Crystal  Theory  Remark  Activation barrier from the separately adsorbed reactants [eV]
reaction RhCp(CO)2* + O* → Rh(CO)2* + cyclo[CH(O)CHCHCHCH]* on Rh(100)  optB88-vdW//rev-vdW-DF2  the same calculation in rev-vdW-DF2 missed its lab check; an adsorbate's ring lies on the surface, and has nearly left its metal; the path's real top is probably higher; only an estimate, as no saddle converged  1.13